Compound	Symmetry	Functional	Remark	Formation energy referenced to the Pm-3m phases of PtPd3 and PtFe3 [meV/atom]
PtFe2Pd	P4/mmm, tetragonal	EAM (force field)	doubtful: the cell and its end members may not have kept one structure	-47.49